Simulation summary

Q: What does MACE-MPA-0 (machine-learned potential) give for Si substituting for Al in GaAl (R-3m) (1 in 16)?
A: The substitutional energy is 0.57 eV.